First-principles data

At the r²SCAN+rVV10 level, Ba₂Cd₃Al [Cm] shows a volumetric mass density of 5.84 g cm⁻³, an atomisation energy per atom of 2.37 eV per atom and a density of states at the Fermi energy of 0.587 per eV per atom.
According to r²SCAN+rVV10, KNa2Cl7 [I4/mmm] has a heat of formation of -1.32 eV per atom.
At the DFT (r2SCAN) level, CaCo2Zn3 [P6/mmm] shows a heat of formation of -0.06 eV per atom.
According to DFT (PBE), YMgAu₂ [Fm3̄m] has a total magnetic moment per atom of 0.00 μB/atom.
According to r²SCAN+U, Ruddlesden-Popper Sr₃Mn₂O₇ has an atomic volume of 12.1 Å³/atom.
At the DFT (r2SCAN) level, Mo₂Cr₃Si [P6₃/mmc] shows a volumetric mass density of 8.11 g cm⁻³, an E_compound − E_competing phases of 143 meV atom⁻¹, an atomisation energy per atom of 4.45 eV per atom and a density of states at the Fermi energy of 0.86 per eV per atom.
At the DFT (r2SCAN) level, Pt2Si [I4/mmm] (no spin) shows a bulk modulus K of 228 GPa.
At the DFT (r2SCAN) level, NaHF(BF₄) [Cc] shows a volumetric mass density of 2.27 g cm⁻³, an E_compound − E_competing phases of 17 meV atom⁻¹ and an atomisation energy per atom of 4.53 eV per atom.